First-principles data

HSE06 ΔSCF on r2SCAN+rVV10 geometries gives a surface O atom (bonded to Si, and to V of the adsorbate; accepting an H bond from O; 0.6 Å below the adsorbate-free surface's top heavy atom; one of 2 alike) beside the adsorbed product of the step O-H* + O-VOCl2* → (O)2VOCl* + HCl (earlier: VOCl3 binds at O-H and loses Cl as HCl) on SiO$_2$ (amorphous, 4.1 surface OH per nm²) (surface coverage 0.69 nm⁻²) (remark: its lab check passed, but had no case like this; one small patch, and a learned potential made the glass; the surface is metastable, as it has a lower form; the product may have lower forms) an O 1s core ionization energy (relative to the vacuum level of the surface with no adsorbate, calibrated using one experimental peak) of 538.11 eV and an E$_B$(O 1s) − E$_B$(substrate O 1s) of -0.06 eV.
r2SCAN ΔSCF on r2SCAN+rVV10 geometries gives a surface O atom (bonded to H and 2 Al, and to Al of the adsorbate; donating 2 H bonds to O; 0.1 Å above the adsorbate-free surface's top heavy atom) beside the adsorbed product of the step O-AlMe(OiPr)* + O3 → O-AlMe(OCMe2-OOOH)* (earlier: AlMe2(OiPr) monomer binds at O-H and loses Me as CH4) on hydroxylated α-Al2O3(0001), with 15.3 bridging OH per nm² (coverage 0.73 per nm²) (remark: its lab check passed, but had no case like this; the product may have lower forms) an O 1s core ionization energy (relative to the vacuum level of the surface with no adsorbate, calibrated using one experimental peak) of 536.26 eV, an E$_B$(O 1s) − E$_B$(substrate O 1s) of 2.01 eV, an initial-state part of BE(O 1s) − BE(substrate O 1s) of 1.42 eV and a relaxation contribution to the O 1s chemical shift with respect to the substrate peak of 0.59 eV.